DFT results

r2SCAN+rVV10 predicts that the band of the bend of OH bonded to Hf and Si (one mode per cell) at the reacting site after the step O-HfBr3* + H2O → O-HfBr2(OH)* + HBr (earlier: HfBr4 binds at O-H and loses Br as HBr) on α-cristobalite SiO2(101) with 4.9 single silanols per nm² (1.6 nm² cell) (remark: not checked against measurements; the product may have lower forms) has an out-of-plane IR intensity per cell of 21 km/mol.